{"compound": "AgFeMn2O6", "space_group": "R3", "method": "r²SCAN", "computed energy band gap [eV]": 0.50}
{"compound": "trigonal CuI", "space_group": "No. 156", "system": "ε_biax = +1% in the (0001) plane", "method": "GLLB-SC", "computed energy band gap [eV]": 3.18, "lab value": "unstrained CuI (F-43m): band gap 3.1 eV (approximate value)"}